1. GaNa<sub>5</sub>Ge<sub>2</sub> in P2<sub>1</sub>/m, cadmium replacing gallium (Cd<sub>Ga</sub>), site fraction 1/4: r²SCAN+rVV10 (remark: doubtful: it includes the strain energy of another functional's geometry) substitution energy E<sub>sub</sub> 0.88 eV
2. V<sub>2</sub>La<sub>3</sub>N<sub>6</sub>(101) surface in I4/mmm, 7.6 Å slab: HSE06 (remark: doubtful: it includes the strain energy of another functional's geometry) specific surface energy 1.22 J/m^2
3. Si<sub>4</sub>C<sub>3</sub>Sn in R3m, neutral tin-site vacancy (V<sub>Sn</sub>), supercell size: 32 atoms: GFN1-xTB (tight binding) density of states within about 0.4 eV of the Fermi energy 0.255 states/eV per atom
4. NiPt<sub>2</sub>PdGe<sub>2</sub>(11-20) surface in P3m1, 8.0 Å slab: HSE06 WF 4.82 eV
5. Ti<sub>3</sub>MgO<sub>6</sub>(11-20) surface in R-3, 10.3 Å slab: PBEsol specific surface energy 1.34 J/m^2
6. GeAsF<sub>5</sub> in P1: rev-vdW-DF2 mean atomic volume 15.9 Å³/atom
7. Ni<sub>3</sub>Ir<sub>2</sub>Ru<sub>5</sub> in P3m1: MACE-MPA-0 (machine-learned potential) E<sub>f</sub> 0.04 eV/atom
8. CaAgCu4 in F-43m, neutral Ag-on-Ca antisite, 24-atom cell, from the pure elements: HSE06 (remark: doubtful: it includes the strain energy of another functional's geometry) formation energy E<sub>f</sub> 0.79 eV
9. AgLaMgSi<sub>2</sub> in I-4m2, neutral silicon on the magnesium site (Si<sub>Mg</sub>), 25-atom cell, chemical potentials of the pure elements: PBEsol formation energy E<sub>f</sub> 0.90 eV
10. Zn<sub>2</sub>Cd<sub>4</sub>S<sub>3</sub>Te<sub>3</sub> in P1, bismuth replacing cadmium (Bi<sub>Cd</sub>) (site 3 of 4), site fraction 1/8: MS1 calculated widest band gap in the vicinity of the Fermi level 0.698 eV, calculated HOMO-LUMO energy gap ΔE<sub>HL</sub> 0.000 eV
11. W<sub>3</sub>NbSe<sub>7</sub>Te in P3m1, phosphorus replacing selenium (P<sub>Se</sub>) (site 4 of 7), site fraction 1/21: PET-OMat-S (machine-learned potential) (remark: doubtful: it includes the strain energy of another functional's geometry) substitution energy E<sub>sub</sub> 1.25 eV
12. Zn<sub>2</sub>IrSr(11-20) surface in R-3m, 4.3 Å slab: r²SCAN WF 3.09 eV